DFT results

formula & space group & case & method & remark & result \\
\hline
Ga$_{2}$LaPd$_{2}$ & P4/nmm, #129 & DFT-r2SCAN optimised crystal structure & r²SCAN & a lower, magnetic state may exist & ballistic conductance per area (across the (001) plane) 0.291 ×10¹⁵ S/m²; ballistic conductance per area (across the (100) plane) 0.698 ×10¹⁵ S/m²; ballistic conductance per area (across the (110) plane) 0.665 ×10¹⁵ S/m²; ballistic conductance per area (across the (101) plane) 0.657 ×10¹⁵ S/m²; ballistic conductance per area (across the (111) plane) 0.643 ×10¹⁵ S/m² \\
La$_{2}$Li$_{2}$Si$_{3}$ & Cmcm, #63 & r2SCAN-optimized geometry with lattice parameters a < c < b & LAK & - & ballistic conductance per area (across the (111) plane) 0.0972 ×10¹⁵ S/m² \\
AuSnY & P6$_{3}$mc, #186 & DFT-r2SCAN optimised crystal structure & LAK & - & ballistic conductance per area (across the (0001) plane) 0.0452 ×10¹⁵ S/m²; ballistic conductance per area (across the (10-10) plane) 0.0659 ×10¹⁵ S/m²; ballistic conductance per area (across the (11-20) plane) 0.0683 ×10¹⁵ S/m²; ballistic conductance per area (across the (10-11) plane) 0.0633 ×10¹⁵ S/m² \\
NaCl-type AsZr & - & DFT-r2SCAN optimised crystal structure & GGA-PBEsol & the lattice has imaginary phonons at 295 K in one or more functionals & ballistic conductance per area (across the (001) plane) 0.635 ×10¹⁵ S/m²; ballistic conductance per area (across the (110) plane) 0.727 ×10¹⁵ S/m²; ballistic conductance per area (across the (111) plane) 0.773 ×10¹⁵ S/m² \\
cubic Laves phase LaOs$_{2}$ & - & DFT-r2SCAN optimised crystal structure & LAK & - & ballistic conductance per area (across the (001) plane) 0.697 ×10¹⁵ S/m²; ballistic conductance per area (across the (110) plane) 0.706 ×10¹⁵ S/m²; ballistic conductance per area (across the (111) plane) 0.715 ×10¹⁵ S/m² \\
AlBW MAB phase & - & r2SCAN-optimized geometry with lattice parameters c < a < b & r²SCAN with spin–orbit coupling & - & ballistic conductance per area (across the (111) plane) 0.337 ×10¹⁵ S/m² \\
L12 Pt$_{3}$Ti & - & DFT-r2SCAN optimised crystal structure & GGA-PBEsol & - & ballistic conductance per area (across the (001) plane) 0.201 ×10¹⁵ S/m²; ballistic conductance per area (across the (110) plane) 0.217 ×10¹⁵ S/m²; ballistic conductance per area (across the (111) plane) 0.221 ×10¹⁵ S/m² \\
LuPt$_{2}$Si$_{2}$ & I4/mmm, #139 & - & TASK & not checked against measurements; the lattice has imaginary phonons at 295 K in one or more functionals & ballistic conductance per area (across the (001) plane) 0.723 ×10¹⁵ S/m²; ballistic conductance per area (across the (100) plane) 0.619 ×10¹⁵ S/m²; ballistic conductance per area (across the (110) plane) 0.601 ×10¹⁵ S/m²; ballistic conductance per area (across the (101) plane) 0.647 ×10¹⁵ S/m²; ballistic conductance per area (across the (111) plane) 0.620 ×10¹⁵ S/m²; ballistic conductance per area (mean over all planes) 0.665 ×10¹⁵ S/m² \\
Zr2TlC & P63/mmc & r2SCAN structure & r²SCAN with spin–orbit coupling & - & ballistic conductance per area (across the (0001) plane) 0.137 ×10¹⁵ S/m²; ballistic conductance per area (across the (10-10) plane) 0.420 ×10¹⁵ S/m²; ballistic conductance per area (across the (11-20) plane) 0.403 ×10¹⁵ S/m²; ballistic conductance per area (across the (10-11) plane) 0.414 ×10¹⁵ S/m² \\
Ge$_{2}$Pt$_{3}$ & Cmcm, #63 & r2SCAN-optimized geometry with lattice parameters a < c < b & r²SCAN & - & ballistic conductance per area (across the (001) plane) 0.518 ×10¹⁵ S/m²; ballistic conductance per area (across the (100) plane) 0.737 ×10¹⁵ S/m²; ballistic conductance per area (across the (010) plane) 0.493 ×10¹⁵ S/m²; ballistic conductance per area (across the (110) plane) 0.718 ×10¹⁵ S/m²; ballistic conductance per area (across the (101) plane) 0.691 ×10¹⁵ S/m²; ballistic conductance per area (across the (011) plane) 0.509 ×10¹⁵ S/m² \\
AuTl$_{2}$ & I4/mcm, #140 & DFT-r2SCAN optimised crystal structure & GGA-PBEsol & - & ballistic conductance per area (across the (001) plane) 0.408 ×10¹⁵ S/m²; ballistic conductance per area (across the (100) plane) 0.465 ×10¹⁵ S/m²; ballistic conductance per area (across the (110) plane) 0.469 ×10¹⁵ S/m²; ballistic conductance per area (across the (101) plane) 0.421 ×10¹⁵ S/m²; ballistic conductance per area (across the (111) plane) 0.434 ×10¹⁵ S/m² \\
B$_{2}$Mo$_{2}$Ta & P4/mbm, #127 & DFT-r2SCAN optimised crystal structure & HSE & - & ballistic conductance per area (across the (001) plane) 0.693 ×10¹⁵ S/m²; ballistic conductance per area (across the (100) plane) 0.698 ×10¹⁵ S/m²; ballistic conductance per area (across the (110) plane) 0.665 ×10¹⁵ S/m²; ballistic conductance per area (across the (101) plane) 0.710 ×10¹⁵ S/m²; ballistic conductance per area (across the (111) plane) 0.714 ×10¹⁵ S/m² \\